Calculated properties

At the r²SCAN+rVV10 level, Pb (111) in contact with rhombohedral perovskite-type LaAlO3 (11−20) shows an interface spacing of 2.51 angstrom.
At the r²SCAN+rVV10 level, Pt (111) in contact with thortveitite-type Y2Si2O7 (110) shows an interface spacing of 2.13 angstrom.